Crystal	Case	Method	Remark	Result
amorphous InGaZnO4 of low density (5.53 g/cm³)	In atom (with a share of the trapped electrons; neighbours O at 2.11, 2.17, 2.21 and 2.54 Å; nearest metal Zn at 2.73 Å; 1.75 Å from the defect) at an O vacancy holding one H (charge -1; as H on metal; the missing O was bonded to 3 In and 1 Ga; nearest metals Zn at 1.4 Å, In at 1.8 Å, In at 2.3 Å, Ga at 3.0 Å and Ga at 3.5 Å)	LAK on r²SCAN geometries	such values missed their lab check, which had only other elements; a learned potential made the glass; metals trap two of the electrons, and in HSE06 such forms are almost never as stable as charge +1; includes a lasting rearrangement of the glass	¹¹⁵In NQCC (C_Q) -292 MHz; electric-field-gradient (EFG) asymmetry η 0.32
a-InGaO (In:Ga = 3:1)	In atom (bonded to 5 O; 2.63 Å from the defect) at an O vacancy (charge +2; the missing O was bonded to 3 In; nearest metals In at 2.3 Å, In at 2.5 Å, In at 2.6 Å, In at 2.6 Å and Ga at 3.5 Å)	r²SCAN	such values missed their lab check, which had only other elements; a learned potential made the glass	¹¹⁵In NQCC (C_Q) 283 MHz; electric-field-gradient (EFG) asymmetry η 0.32
a-InGaO (In:Ga = 1:1)	In atom (bonded to 5 O; 3.35 Å from the defect) at an O vacancy holding two H (charge +2; as one H on metal and a hydroxyl; the missing O was bonded to 1 In and 2 Ga; nearest metals In at 2.0 Å, Ga at 2.2 Å, Ga at 2.2 Å, Ga at 3.2 Å and In at 3.3 Å)	HSE06 on r²SCAN geometries	such values missed their lab check, which had only other elements; a learned potential made the glass; the structure isn't a minimum in HSE06	¹¹⁵In NQCC (C_Q) -247 MHz
amorphous In-Zn oxide (In:Zn = 1:3)	In atom (with a share of the trapped electrons; neighbours O at 2.11, 2.12, 2.16, 2.36 and 2.44 Å; nearest metal In at 2.79 Å; 4.25 Å from the defect) at interstitial H (charge -1; as a hydroxyl; nearest metals Zn at 2.4 Å, Zn at 2.5 Å, Zn at 2.6 Å, Zn at 2.6 Å and Zn at 2.7 Å)	LAK on r²SCAN geometries	such values missed their lab check, which had only other elements; a learned potential made the glass; it may ionize in a larger cell; metals trap two of the electrons, and in HSE06 such forms are almost never as stable as charge +1	¹¹⁵In NQCC (C_Q) -165 MHz; electric-field-gradient (EFG) asymmetry η 0.11
a-In–Ga–Zn–O with cation ratio In:Ga:Zn = 5:1:6	In atom (bonded to 5 O; 3.45 Å from the defect) at an O vacancy holding one H (charge +1; as H on metal; the missing O was bonded to 1 In, 1 Ga and 1 Zn; nearest metals Ga at 1.8 Å, In at 2.0 Å, Zn at 2.8 Å, In at 3.4 Å and Zn at 3.7 Å)	HSE06 on r²SCAN geometries	such values missed their lab check, which had only other elements; a learned potential made the glass	¹¹⁵In NQCC (C_Q) -221 MHz
a-In–Ga–Zn–O with cation ratio In:Ga:Zn = 4:1:1	In atom (bonded to 5 O; 2.59 Å from the defect) at interstitial H (charge -1; as a hydroxyl; nearest metals Ga at 2.4 Å, In at 2.6 Å, In at 2.7 Å, In at 2.8 Å and In at 3.2 Å)	r²SCAN	such values missed their lab check, which had only other elements; a learned potential made the glass; metals trap two of the electrons, and in HSE06 such forms are almost never as stable as charge +1; includes a lasting rearrangement of the glass	¹¹⁵In NQCC (C_Q) 284 MHz; electric-field-gradient (EFG) asymmetry η 0.62
a-In–Ga–Zn–O with cation ratio In:Ga:Zn = 4:2:3	In atom (bonded to 5 O; to 6 O without the defect; 2.56 Å from the defect) at an O vacancy holding two H (charge +2; as one H on metal and a hydroxyl; the missing O was bonded to 4 In; nearest metals In at 2.1 Å, In at 2.3 Å, In at 2.6 Å, In at 2.6 Å and In at 3.3 Å)	r²SCAN	such values missed their lab check, which had only other elements; a learned potential made the glass	¹¹⁵In NQCC (C_Q) 227 MHz; electric-field-gradient (EFG) asymmetry η 0.37
amorphous In-Ga-Zn oxide (In:Ga:Zn = 1:2:1)	In atom (bonded to 5 O; 2.60 Å from the defect) at interstitial H (charge -1; as H on metal; nearest metals In at 1.8 Å, In at 2.6 Å, In at 3.2 Å, In at 3.4 Å and Ga at 3.4 Å)	r²SCAN	such values missed their lab check, which had only other elements; a learned potential made the glass; usually not the lowest form at this charge	¹¹⁵In NQCC (C_Q) 154 MHz; electric-field-gradient (EFG) asymmetry η 0.69